| crystal | space group | system | functional | remark | result |
|---|---|---|---|---|---|
| rhombohedral Cu1 W1 | R-3m | - | DFT (PBEsol) | - | N(E) within ~0.2 eV of E_F 0.610 states/eV per atom; Fermi velocity averaged over the Fermi surface 5.837 10⁵ m/s |
| tetragonal Ce1 Fe2 Ge2 La1 | P4mm | on the lattice of CeLaFe2Si2 | DFT (PBEsol) | doubtful | N(E) within ~0.2 eV of E_F 0.838 states/eV per atom |
| trigonal C4 Pb1 Sn1 Ta4 | P3m1 | - | AM05 | - | N(E) within ~0.2 eV of E_F 0.232 states/eV per atom |
| InVP2Br2 | P-6m2 | -1% biaxial strain in the (0001) plane | SCAN | - | N(E) within ~0.2 eV of E_F 0.531 states/eV per atom |
| Zr2Ti3N5 | I4/mmm | - | revPBE | - | N(E) within ~0.2 eV of E_F 0.418 states/eV per atom |
| Ga3AlNSb3 | P3m1 | - | DFT-LDA | - | N(E) within ~0.2 eV of E_F 0.213 states/eV per atom |
| trigonal Ge2 Mn2 O5 | P-3m1 | - | MS2 | - | N(E) within ~0.2 eV of E_F 0.369 states/eV per atom; degree of spin polarisation around E_F -67.14 %; largest on-site spin moment 2.609 μB |
| tetragonal TaRu | - | +2.4% uniaxial strain along [100] | MS2 | - | N(E) within ~0.2 eV of E_F 1.022 states/eV per atom; Fermi velocity averaged over the Fermi surface 4.645 10⁵ m/s |
| tetragonal Al1 I1 In1 P1 | P4mm | - | rev-vdW-DF2 | - | N(E) within ~0.2 eV of E_F 0.361 states/eV per atom; Fermi velocity averaged over the Fermi surface 5.823 10⁵ m/s |
| hexagonal Cr1 N2 W1 | P63/mmc | - | r2SCAN meta-GGA | doubtful | N(E) within ~0.2 eV of E_F 0.548 states/eV per atom |
| orthorhombic Hf1 Si2 Ta1 | Pmmn | on the lattice of ZrHfSi2 | revPBE | - | N(E) within ~0.2 eV of E_F 0.461 states/eV per atom |
| tetragonal Ca1 O6 Ru2 Sr1 | I-42m | +1.2% biaxial strain in the (001) plane | DFT (PBE) | - | N(E) within ~0.2 eV of E_F 0.523 states/eV per atom; degree of spin polarisation around E_F -40.84 %; largest on-site spin moment 1.010 μB; strain-induced change in total energy 3.080 meV per atom; mean biaxial stress (tension positive) 3.221 GPa |